Computed values

| Compound | Symmetry | Case | Functional | Remark | Result |
|---|---|---|---|---|---|
| Cu2 Hg1 S2 Se2 Sn1 | Fmm2, orthorhombic | - | GW (G₀W₀@HSE06) | - | computed minimum direct band gap 0.71 eV |
| strontium nickel rhodium oxide Sr3NiRhO6 | R-3c, rhombohedral | - | r²SCAN+U shifted to the HSE06 gap | - | direct-transition absorption coefficient α(589 nm) 20 per μm |
| ordered Hf0.2Ti0.8In | P4/mmm, tetragonal | - | r²SCAN + SOC | - | MAE/V 0.15 MJ/m³; anisotropy energy E_ani 0.046 meV per magnetic atom |
| F2 Mg1 O6 S2 | P-3, trigonal | T/K = 300 | r²SCAN+rVV10 | - | grain-interior phonon thermal conductivity parallel to a at 100 nm grain size 2.6 W m-1 K-1; lattice contribution to the thermal conductivity along b within one grain of size 100 nm 2.6 W m-1 K-1; grain-interior phonon thermal conductivity parallel to c at 100 nm grain size 0.78 W m-1 K-1 |
| HfO2 | Pca21 | Zr on Hf's site, in the growth that favours it most | r²SCAN with HSE06 band edges | further charges may be stable | ΔH_f (E_F = E_VBM + E_g/2) 0.06 eV |
| ordered Ca2Hg0.5Cd0.5Pb | R-3m, rhombohedral | - | r2SCAN | - | electric field gradient (EFG) V_zz at mercury nuclei 0.33 ×10²¹ V/m²; EFG asymmetry (Hg) 0.00; magnitude of the Hg quadrupole coupling constant 3.11 MHz; position of the highest-frequency peak in the mercury NQR spectrum 1.56 MHz |
| MnAsO4·H2O | C2/c, monoclinic | - | r²SCAN+U | - | rms atomic displacement of manganese per Cartesian direction at 298 K 0.078 angstrom; rms atomic displacement of hydrogen per Cartesian direction at 298 K 0.155 angstrom; rms atomic displacement of arsenic per Cartesian direction at 298 K 0.073 angstrom; rms atomic displacement of oxygen per Cartesian direction at 298 K 0.100 angstrom |
| calcium iridium platinum germanide CaIrPtGe2 | P4/nmm, tetragonal | 193Ir Mössbauer spectrum | r2SCAN | - | quadrupole splitting ΔE_Q of Ir 1.86 mm/s; electric field gradient (EFG) V_zz at iridium nuclei 12.1 ×10²¹ V/m²; EFG asymmetry (Ir) 0.00 |
| calcium indium nitride Ca2InN2 | C2/m, monoclinic | - | r2SCAN | - | magnetic moment 0.0 μB per atom |
| Ni2PtAu | Pmmm | - | r2SCAN | - | electric field gradient (EFG) V_zz at platinum nuclei 5.88 ×10²¹ V/m²; EFG asymmetry (Pt) 0.68 |
| Ge2 Hf1 O7 Sr1 | C2, monoclinic | - | r2SCAN | - | rms displacement of Ge along the a axis at 298 K 0.065 angstrom; rms displacement u_rms of Ge along [010] at T = 298 K 0.069 angstrom; rms displacement of Ge along c at 298 K 0.064 angstrom; rms displacement of O along the a axis at 298 K 0.093 angstrom; rms displacement u_rms of O along [010] at T = 298 K 0.089 angstrom; rms displacement of O along c at 298 K 0.097 angstrom |
| GdYCr2O8 | I-4m2 | - | r²SCAN+U shifted to the HSE06 gap | - | computed absorption threshold measured from the band-gap energy 0.59 eV; absorption threshold for vertical transitions at α = 10 μm⁻¹ 2.49 eV; direct-transition absorption coefficient α(589 nm) 0.00 per μm; ideal solar cell efficiency η (thickness L = 0.5 μm, direct absorption) 9.1 % |